First-principles data

At the TM level, Fe2WMn3B4 (#38) shows a mean density of states in a window of roughly ±0.4 eV centred on EF of 0.554 states/eV per atom, a spin polarisation near the Fermi level of 10.91 % and a highest spin magnetic moment among all atomic sites of 2.367 μ_B.

At the WC level, PtCdSi (#62) shows a mean density of states in a window of roughly ±0.4 eV centred on EF of 0.318 states/eV per atom.

According to HSE06, Si-site Ge (GeSi) (next to 4 Mn and 1 Si) in FeMnSi4 (#123) (1 in 36) has a mean density of states in a window of roughly ±0.4 eV centred on EF of 0.119 states/eV per atom, a spin polarisation near the Fermi level of 38.23 %, a net magnetic moment of the simulation cell (spin only) of 7.96 μ_B and a highest spin magnetic moment among all atomic sites of 1.318 μ_B.

At the GGA-PBEsol level, Sn-site Ag (AgSn) in SnTi2 (#194) (1 in 12) shows a mean density of states in a window of roughly ±0.4 eV centred on EF of 1.005 states/eV per atom.

At the r2SCAN+SOC level, Si-site As (AsSi) (next to 8 Mo and 2 P) in Mo10Si5P (#97) (1 in 15) shows a mean density of states in a window of roughly ±0.4 eV centred on EF of 0.685 states/eV per atom.

At the r²SCAN level, a neutral Pd-on-Cu antisite (site 3 of 3) in PdCu6 (R-3m) (28-atom cell) shows a mean density of states in a window of roughly ±0.4 eV centred on EF of 0.298 states/eV per atom.

At the r2SCAN+rVV10+SOC level, cobalt monotelluride (#129) shows a mean density of states in a window of roughly ±0.4 eV centred on EF of 0.838 states/eV per atom.

According to GGA-PBEsol, PtYAs (#194) has a mean density of states in a window of roughly ±0.4 eV centred on EF of 0.278 states/eV per atom.